When MnFeNi2 (Imm2) is calculated with DFT-PBEsol, the largest Mn–ligand distance in the first coordination shell is 2.495 angstrom.

When TiGe (F-43m) is calculated with GW (G0W0@PBE), the theoretical E_gap is 0.48 eV.